First-principles data

Within r2SCAN+rVV10, C26H28Cl2CuN4O8 [P-1, #2] is found to have an occupation n_2p per N atom of 3.0, a centroid of the occupied N 2p PDOS (E_VBM = 0) of -6.49 eV, an occupation n_1s per H atom of 0.6, a centroid of the occupied H 1s PDOS (E_VBM = 0) of -6.00 eV, an occupation n_3d per Cu atom of 9.3 and a centroid of the occupied Cu 3d PDOS (E_VBM = 0) of -2.06 eV.

YMgNi2 [Amm2] was studied in r2SCAN, where its occupation n_4d per Y atom equals 2.4, its normalized first moment of the occupied Y 4d projected density of states about EF equals -2.14 eV, its occupation n_3d per Ni atom equals 9.0 and its normalized first moment of the occupied Ni 3d projected density of states about EF equals -1.74 eV.

Pu3PaK4Te8 [R-3m, #166] was studied in r2SCAN+rVV10, where its calculated energy gap equals 0.00 eV.

Within r2SCAN, Rh3RuSc4 [Pmmm, #47] is found to have a PDOS(EF) of scandium 3d orbitals per eV per atom of Sc of 0.25, a PDOS(EF) of ruthenium 4d orbitals per eV per atom of Ru of 0.21 and a PDOS(EF) of rhodium 4d orbitals per eV per atom of Rh of 0.13.